Calculated properties

[rev-vdW-DF2] hydroxylated (101) face of α-cristobalite SiO2 with 4.9 OH nm⁻² present as single silanols, band of the C-H stretch of CH3 bonded to N (the lower in wavenumber of 2 such; one mode per cell) at the reacting site after the step La-O-H* + Hf(NMe2)4 → La-O-Hf(NMe2)3* + HNMe2 (earlier: LaCp3 binds at O-H and loses Cp as CpH, then H2O replaces the grafted group's Cp with OH, releasing CpH (twice)), cell covering 1.6 square nanometres (remark: such values missed their lab check in r2SCAN+rVV10; other bonds also changed, which the equation doesn't show; the product may have lower forms): wave number (harmonic) = 2828 cm^-1
[rev-vdW-DF2] hydroxylated hexagonal La2O3(0001), with 10.0 OH per nm², band of the Hf-O stretch of OH bonded to Hf and La (one mode per cell) at the reacting site after the step O-HfCl3* + H2O → O-HfCl2(OH)* + HCl (earlier: HfCl4 binds at O-H and loses Cl as HCl), 1.2 nm² cell (remark: such values missed their lab check in r2SCAN+rVV10; one of several forms of this termination; the product may have lower forms; less sure, as it couples to atoms that were held): wave number (harmonic) = 498 cm^-1
[r2SCAN+rVV10] bare iridium (111) substrate, band of the torsion of CH3 bonded to N (mixed with the skeletal bend at Ti bonded to three Ir and three N; 5 modes per cell) at the reacting site after the step Ti(NMe2)4 → Ti(NMe2)3* + NMe2*, cell covering 1.0 square nanometres (remark: such values missed their lab check in r2SCAN+rVV10; the product may have lower forms): intensity-weighted average harmonic wavenumber = 335 cm^-1, harmonic frequency of the deuterated isotopologue (D replacing H) = 293 cm^-1
[r2SCAN+rVV10] bare monoclinic ZrO2(-111), band of the antisymmetric deformation of CH3 bonded to N (mixed with the umbrella of CH3 bonded to N; the lower in wavenumber of 2 such; one mode per cell) at the reacting site after the step SiMe3(NMe2) → SiMe3* + NMe2*, 1.3 nm² cell (remark: such values missed their lab check in r2SCAN+rVV10; the product may have lower forms): wave number (harmonic) = 1472 cm^-1, harmonic frequency of the deuterated isotopologue (D replacing H) = 1063 cm^-1
[GGA-PBEsol] bare molybdenum (110) substrate, band of the antisymmetric Mo-N stretch of N bonded to two C and two Mo (mixed with the skeletal bend at N bonded to two C and two Mo; one mode per cell) at the reacting site before the step NMe2* + H* → HNMe2 (earlier: HNMe2 dissociates at a bond to H), cell covering 1.1 square nanometres (remark: such values missed their lab check in r2SCAN+rVV10): wave number (harmonic) = 396 cm^-1
[rev-vdW-DF2] β-Si3N4(0001) covered with NH2 (6.0 nm⁻²) and NH (6.0 nm⁻²), band of the scissor of NH2 bonded to Si (3 modes per cell) at the reacting site before the step N-H* + Ru(EtCp)(dmpd) → N-Ru(EtCp)* + Hdmpd (dmpd = 2,4-dimethylpentadienyl), cell covering 1.5 square nanometres (remark: such values missed their lab check in r2SCAN+rVV10): intensity-weighted average harmonic wavenumber = 1481 cm^-1
[GGA-PBEsol] AlN(10-10) with NH2 and H coadsorbed one per site on all first-layer Al and N atoms respectively, band of the bend of NH bonded to three Al (mixed with the Mo-O stretch of O bonded to Mo; the lower in wavenumber of 2 such; one mode per cell) at the reacting site after the step N-H* + MoO2Cl2 → N-MoO2Cl* + HCl, cell covering 0.9 square nanometres (remark: the product may have lower forms): wave number (harmonic) = 970 cm^-1
[PBEsol at r2SCAN's lattice] 4H-silicon carbide, N_C–N_i pair, 4H polytype, charge +1, Cs symmetry, local vibrational mode: the 2nd highest of 5: wave number within the harmonic approximation = 1048 cm^-1
[GGA-PBEsol] hydroxyl-covered monoclinic HfO2(001) with 7.6 bridged OH groups per nm², band of the bend of OH bonded to two Hf (the higher in wavenumber of 2 such; one mode per cell) at the reacting site before the step O-H* + O-MoO2Cl* → (O)2MoO2* + HCl (earlier: MoO2Cl2 binds at O-H and loses Cl as HCl), cell covering 1.1 square nanometres (remark: such values missed their lab check in r2SCAN+rVV10): wave number (harmonic) = 1241 cm^-1
[rev-vdW-DF2] a-InGaZnO4 (6.9 OH/nm²), band of the bend of OH bonded to two Zn (the lower in wavenumber of 2 such; one mode per cell) at the reacting site after the step O-H* + O-SiH2(NEt2)* → (O)2SiH2* + HNEt2 (earlier: SiH2(NEt2)2 binds at O-H and loses NEt2 as HNEt2), cell covering 1.2 square nanometres (remark: such values missed their lab check in r2SCAN+rVV10; one small patch, and a learned potential made the glass; the product may have lower forms): wave number (harmonic) = 577 cm^-1
[r2SCAN+rVV10] bare ruthenium (0001) substrate, band of the scissor of CH2 bonded to C and Zn (one mode per cell) at the reacting site after the step ZnEt2 → ZnEt* + Et*, cell covering 1.0 square nanometres (remark: such values missed their lab check in r2SCAN+rVV10; the product may have lower forms): wave number (harmonic) = 1435 cm^-1
[r²SCAN] ordered Hf0.5Zr0.5O2 [Pc, No. 7], La_Hf–N_O pair, polar orthorhombic phase, Hf and Zr in alternate (001) planes, charge +2, at a 4-fold site of O, C1 symmetry, local vibrational mode: the 2nd highest of 2 (remark: its lab check passed, but had no case like this; may lie within the host's longitudinal optical band): wave number within the harmonic approximation = 797 cm^-1, harmonic wavenumber after ¹⁴N → ¹⁵N isotopic substitution at the defect N atom = 793 cm^-1, ω_harm (¹⁶O → ¹⁸O at a nearby O) = 793 cm^-1